{"formula": "film of Ho on Ga2AsSb(001)", "xc": "r2SCAN", "energy per unit interface area [J/m²]": -3.88}
{"formula": "GaP", "experiment": "smallest direct gap = 2.78 eV (298 K, at zone centre), band gap = 2.26 eV (approximate)", "xc": "HSE06", "calculated minimum vertical gap between the valence and conduction bands [eV]": 2.87, "calculated band gap including spin-orbit coupling [eV]": 2.22}
{"formula": "Ni3S2(10-11) on Sr3P4(110)", "xc": "r2SCAN+rVV10", "closest atomic contact across the interface [angstrom]": 2.19, "dipole potential step across the interface [eV]": 1.82}
{"formula": "ZrTe3(001) on CuAl2(101), fit 2", "xc": "r2SCAN+rVV10", "work of separation [J/m²]": 0.839, "closest atomic contact across the interface [angstrom]": 2.64, "contact potential [eV]": 0.296}